Computed values

optB88-vdW//rev-vdW-DF2 gives the reaction BH2N(CH3)2* → BHN(CH3)2* + H* on Mo(111) (remark: the same calculation in rev-vdW-DF2 missed its lab check) an energy barrier for the surface reaction from the adsorbed initial state of 0.16 eV and a transition-state level on the energy profile, with the gas-phase reactant as zero of -1.62 eV.